Computed values

Calculations on CaY3Pt4Mg2 (C2) with PET-OMAD-S (machine-learned potential) yield an average volume per atom of 21 Å³ per atom.

Calculations on hexagonal WNbS<sub>2</sub>Se<sub>2</sub> (P-6m2, No. 187) (on the lattice of WVS2Se2) with r²SCAN+D3(BJ) yield a density of states within about 0.2 eV of the Fermi energy of 0.459 states/eV per atom.

Calculations on Y2Sc2AlN5 (R3m) with HSE06 yield a computed band gap of 1.1 eV.

With PBEsol, we obtain for tetragonal MgYSn<sub>2</sub> (P4/mmm, No. 123) (+1.5% shear strain between [001] and [110]) (remark: without LO-TO splitting) a highest Γ-point phonon frequency of 211 cm-1.

With r2SCAN, we obtain for orthorhombic GaAl<sub>4</sub>SbAs<sub>4</sub> (Imm2, No. 44) (at 6 GPa) (remark: doubtful) a static k value of 11.

With PET-OMAD-S (machine-learned potential), we obtain for orthorhombic TaMoB<sub>2</sub> (Amm2, No. 38) a formation energy per atom of -0.7 eV atom⁻¹.

Measurements on LiZnAs (F-43m) find a band gap of 1.51 eV. With HSE06, we obtain for LiZnAs (R-3m) a computed band gap of 1.6 eV.

With BLYP, we obtain for rhombohedral ordered InP<sub>0.2</sub>Sb<sub>0.8</sub> (R3m, No. 160) a formation energy per atom of -0.2 eV atom⁻¹.

Calculations on Na3SeO4H (P-43m) with PBEsol (remark: doubtful) yield a directionally averaged hole effective mass (harmonic mean) of 1.734 mₑ.

With PET-OMat-S+D3(BJ) (machine-learned potential), we obtain for low quartz (SiO<sub>2</sub>) (+1.5% uniaxial strain along [0001], other dimensions held) a strain-induced change in total energy of 0.918 meV/atom and a uniaxial normal stress (compression negative) of 1.544 GPa.

Calculations on trigonal Al<sub>4</sub>N<sub>3</sub>P (P3m1, No. 156) with PET-OMat-S (machine-learned potential) yield a bulk elastic modulus of 142 GPa.

With PBEsol, we obtain for orthorhombic HfPbO<sub>4</sub> (Pmmm, No. 47) a formation energy per atom of -2.3 eV atom⁻¹.